Computed values

* α-cristobalite SiO2(101) with 4.9 single silanols per nm², gain peak (mostly the umbrella of CH3 bonded to Si) in the infrared difference spectrum (after less before, reacting groups only, field normal to the surface, 20 cm-1 line width) of the step O-H* + SiMe3(OMe) → O-SiMe2(OMe)* + CH4, 1.6 nm² cell: r2SCAN+rVV10 (remark: such values missed their lab check in r2SCAN+rVV10; the product may have lower forms) harmonic frequency ω 1282 1/cm